First-principles data

r2SCAN+rVV10 run on Y2CClF in P3m1 finished: net magnetization = 0.0 μ_B/atom
LDA run on NiAu11Tl5GeAs4P8 in Pm finished: net magnetization = 0.0 μ_B/atom
r2SCAN run on NaLi6MgV8B18F2 in P3m1, No. 156 finished: net magnetization = 0.0 μ_B/atom